{"formula": "V4C2SSe", "sg": "P-6m2", "xc": "DFT (LDA)", "ΔH_f [eV atom⁻¹]": -0.78}
{"formula": "cubic Co2GaGe", "sg": "Fm-3m", "case": "+1.5% (001) biaxial strain", "xc": "TM", "volume per atom [A^3/atom]": 11.9}
{"formula": "orthorhombic CoFe2MnSi4Sr2", "sg": "C222", "xc": "DFT-PBEsol", "mean density of states in a window of roughly ±0.4 eV centred on E_F [states/eV per atom]": 0.830, "electron spin polarization in an energy window around E_F [%]": -22.44, "highest Γ-point phonon frequency of the simulation cell [cm^-1]": 413.5, "maximum site-projected spin moment [μB]": 1.562, "SrFeCoSi2–SrFeMnSi2 mixing energy (I-4m2 endmembers as reference) [meV atom⁻¹]": 19.87}
{"formula": "tetragonal Ag3BaLu2", "sg": "P4/mmm", "xc": "mBEEF", "calculated band gap E_g [eV]": 0.00}
{"formula": "L21 Co2FeGa", "xc": "HSE03", "magnetization M [μ_B/atom]": 1.50, "expt.": "saturation moment per atom = 1.3 μB (low temperature compared to Tc, SQUID magnetometry)"}
{"formula": "tetragonal As4BePb2Zn", "sg": "I-4", "xc": "DFT-PBEsol", "volume per atom [A^3/atom]": 24.6}
{"formula": "Sc2GaAl2N5", "sg": "I-4m2", "xc": "TM", "calculated band gap E_g [eV]": 2.39}
{"formula": "tetragonal AlFe2MoN", "sg": "P4/mmm", "xc": "r2SCAN+SOC", "magnetization M [μ_B/atom]": 0.81}
{"formula": "SrAu", "sg": "R-3m", "xc": "vdW-DF-C09", "ΔH_f [eV atom⁻¹]": -0.50}
{"formula": "orthorhombic CuMo2Ru", "sg": "Cmmm", "xc": "DFT-HSE06", "calculated band gap E_g [eV]": 0.00}
{"formula": "Fe2CoGe", "sg": "P4/mmm", "case": "+0.5% biaxial strain in the (100) plane", "xc": "PBEsol+DMFT", "largest paramagnetic-state d-shell local moment at long times [μB]": 2.010, "largest instantaneous d-shell magnetic moment [μB]": 2.430}
{"formula": "monoclinic Br4CdI2InTl", "sg": "C2", "xc": "MACE-MPA-0 (machine-learned potential)", "VRH shear modulus G [GPa]": 5.31, "Hill Young's modulus E_H [GPa]": 14.13, "highest Γ-point phonon frequency of the simulation cell [cm^-1]": 161.9, "TlCdInBr6–TlCdInI6 mixing energy (P312 endmembers as reference) [meV atom⁻¹]": -3.580, "Poisson's ratio (Voigt–Reuss–Hill average)": 0.331, "polycrystalline P-wave velocity [km s⁻¹]": 2.109}
{"formula": "orthorhombic ordered Hf0.2Zr0.8", "sg": "Immm", "xc": "DFT-r2SCAN", "bulk modulus K [GPa]": 97}
{"formula": "tetragonal Ba4BiBrTe2", "sg": "I4/mmm", "xc": "DFT-r2SCAN", "volume per atom [A^3/atom]": 43.8}
{"formula": "Mg2Al2S3Te2", "sg": "P-3m1", "case": "at 1.5 GPa", "xc": "HSE06+D3", "calculated band gap E_g [eV]": 2.88}
{"formula": "Y2AlGaW2O12", "sg": "P-3", "xc": "DFT-r2SCAN", "remark": "doubtful", "harmonic mean of the directional hole effective masses [m0]": 2.188}
{"formula": "monoclinic O3S3ScSr2W", "sg": "Cm", "xc": "DFT-PBEsol", "volume per atom [A^3/atom]": 17.5}
{"formula": "tetragonal HfMgSc2", "sg": "P4/mmm", "xc": "vdW-DF3-opt2", "mean density of states in a window of roughly ±0.2 eV centred on E_F [states/eV per atom]": 1.120, "mean Fermi speed [10⁵ m/s]": 2.071}
{"formula": "tetragonal CGe2Si5", "sg": "I-42m", "case": "under +2.25% shear between [110] and [001]", "xc": "GW (G0W0@HSE06)", "calculated E_g (direct) [eV]": 0.964}
{"formula": "orthorhombic Be2HgSSe2", "sg": "Cmc21", "xc": "PET-MAD-S 1.6 (machine-learned potential)", "VRH shear modulus G [GPa]": 37.62, "Hill Young's modulus E_H [GPa]": 95.62, "Poisson's ratio (Voigt–Reuss–Hill average)": 0.271, "polycrystalline P-wave velocity [km s⁻¹]": 4.539, "aggregate shear-wave velocity V_S [km s⁻¹]": 2.545, "Debye temperature from elastic constants [K]": 313.5}
{"formula": "rhombohedral CaLa2O6Zr", "sg": "R3", "xc": "DFT-r2SCAN", "ΔH_f [eV atom⁻¹]": -3.63}
{"formula": "rock-salt InAs", "sg": "Fm-3m", "case": "-2% biaxial strain in the (001) plane", "xc": "HISS", "calculated band gap E_g [eV]": 0.00, "expt.": "unstrained InAs (cubic, F-43m): band gap = 0.35 eV (293 K)"}
{"formula": "hexagonal CdCsP", "sg": "P-6m2", "xc": "RPA@r2SCAN", "ΔH_f [eV atom⁻¹]": -0.43}
{"formula": "orthorhombic RuTi5", "sg": "Cmmm", "xc": "DFT-r2SCAN", "mean density of states in a window of roughly ±0.2 eV centred on E_F [states/eV per atom]": 1.115}